Nb₃TaLi₄O₁₂ (R3); r2SCAN shifted to the HSE06 gap; refractive index extrapolated to infinite wavelength: 2.15; ε_inf: 4.62; refractive index at 589 nm: 2.21; Δn (long-wavelength limit): 0.075; birefringence Δn at 589 nm: 0.082; Abbe coefficient: 27
BeKF₃ (P2₁2₁2₁); r2SCAN shifted to the HSE06 gap; refractive index extrapolated to infinite wavelength: 1.34; ε_inf: 1.80; refractive index at 589 nm: 1.35; Δn (long-wavelength limit): 0.002; birefringence Δn at 589 nm: 0.002; Abbe coefficient: 130
La2As4O9 (P-1); r2SCAN shifted to the HSE06 gap; refractive index extrapolated to infinite wavelength: 1.92; ε_inf: 3.70; refractive index at 589 nm: 1.97; Δn (long-wavelength limit): 0.060; birefringence Δn at 589 nm: 0.065; Abbe coefficient: 30
Sb₂TeSe₂ (R3m); r2SCAN+rVV10 shifted to the HSE06 gap; refractive index extrapolated to infinite wavelength: 5.26; ε_inf: 27.7; refractive index at 589 nm: 5.41; Δn (long-wavelength limit): 0.540; birefringence Δn at 589 nm: 1.214; lowest photon energy with direct absorption coefficient α_dir ≥ 1 μm⁻¹: 0.65 eV
BiRb₄F (Cmcm); r2SCAN+rVV10 shifted to the HSE06 gap; refractive index extrapolated to infinite wavelength: 2.57; ε_inf: 6.59; refractive index at 589 nm: 2.57; Δn (long-wavelength limit): 0.056; birefringence Δn at 589 nm: 0.340; lowest photon energy with direct absorption coefficient α_dir ≥ 1 μm⁻¹: 0.85 eV
HgMnSe₄C₄N₄ (I4̄); r2SCAN shifted to the HSE06 gap; refractive index extrapolated to infinite wavelength: 2.04; ε_inf: 4.15; refractive index at 589 nm: 2.14; Δn (long-wavelength limit): 0.152; birefringence Δn at 589 nm: 0.196; Abbe coefficient: 12
Mg14NiAlO16 (P4/mmm); r2SCAN+U shifted to the HSE06 gap; refractive index extrapolated to infinite wavelength: 1.73; ε_inf: 3.00; refractive index at 589 nm: 1.75; Δn (long-wavelength limit): 0.008; birefringence Δn at 589 nm: 0.013; lowest photon energy with direct absorption coefficient α_dir ≥ 1 μm⁻¹: 4.84 eV
KNa2GaI4 (P2/m); r2SCAN+rVV10 shifted to the HSE06 gap; refractive index extrapolated to infinite wavelength: 2.01; ε_inf: 4.02; refractive index at 589 nm: 2.10; Δn (long-wavelength limit): 0.034; birefringence Δn at 589 nm: 0.043; Abbe coefficient: 15
HfGd₂S₅ (Pnma); r2SCAN shifted to the HSE06 gap; refractive index extrapolated to infinite wavelength: 2.79; ε_inf: 7.81; refractive index at 589 nm: 3.04; Δn (long-wavelength limit): 0.054; birefringence Δn at 589 nm: 0.068; lowest photon energy with direct absorption coefficient α_dir ≥ 1 μm⁻¹: 2.44 eV
ScSbTe3 (Pnma); r2SCAN+rVV10 shifted to the HSE06 gap; refractive index extrapolated to infinite wavelength: 3.61; ε_inf: 13.0; refractive index at 589 nm: 4.82; Δn (long-wavelength limit): 0.181; birefringence Δn at 589 nm: 1.027; lowest photon energy with direct absorption coefficient α_dir ≥ 1 μm⁻¹: 1.33 eV
Pa₂SeBr₈ (C2/m); r2SCAN+rVV10 shifted to the HSE06 gap; refractive index extrapolated to infinite wavelength: 2.17; ε_inf: 4.70; refractive index at 589 nm: 2.93; Δn (long-wavelength limit): 0.332; birefringence Δn at 589 nm: 1.365; lowest photon energy with direct absorption coefficient α_dir ≥ 1 μm⁻¹: 2.02 eV
NpAgKTe₃ (Cmcm); r2SCAN+rVV10 shifted to the HSE06 gap; refractive index extrapolated to infinite wavelength: 2.89; ε_inf: 8.32; refractive index at 589 nm: 3.05; Δn (long-wavelength limit): 0.352; birefringence Δn at 589 nm: 0.547; lowest photon energy with direct absorption coefficient α_dir ≥ 1 μm⁻¹: 1.54 eV